## S4 Sn1 V1 [P2/m]
vdW-DF-C09 results
volume: 19.7 Å³/atom

## C5 Mo1 Si3 Ti1 [P3m1], +1% isotropic strain within the (0001) plane
r²SCAN results
volume: 11.6 Å³/atom

## Be2Zn2TeSe3 [Pm], -1% biaxial strain in the (100) plane
HSE06 results
volume: 20.9 Å³/atom

## ZrAl7 [Fm-3m]
PET-MAD-S 1.6 (machine-learned potential) results
volume: 16.9 Å³/atom

## Mg3 Pd2 Sc3 Si1 [P-62m]
TM results
volume: 18.9 Å³/atom

## Cu2 S2 Se2 Si1 Zn1 [Fmm2], under an applied pressure of 4 GPa
rev-vdW-DF2 results
volume: 18.8 Å³/atom

## GaAl5NAs5 [P3m1]
LDA results
volume: 20.4 Å³/atom

## Pd3Cd [Pmm2]
HSEsol+SOC results
volume: 15.4 Å³/atom

## Ir1 Mo1 Pd2 [Cmcm]
PBEsol results
volume: 14.5 Å³/atom

## half-Heusler ScRhTe
PBEsol results
volume: 20.3 Å³/atom

## LiRh [P-6m2]
HSE06 results
volume: 12.9 Å³/atom

## Ge3 Pb1 Si2 [P3m1]
PBEsol results
volume: 24.2 Å³/atom

## F1 H2 Na3 [Immm]
PBEsol results
volume: 13.2 Å³/atom

## Pb6S5 [C2/m], -1% biaxial strain in the (001) plane
r²SCAN results
volume: 27.6 Å³/atom

## Ca1 Pb2 Sn1 Te4 [P4/mmm], +2.4% isotropic strain within the (001) plane
TPSS results
volume: 35.6 Å³/atom

## Mg5 S1 Te4 [I-4m2]
PET-OMAD-S (machine-learned potential) results
volume: 30.8 Å³/atom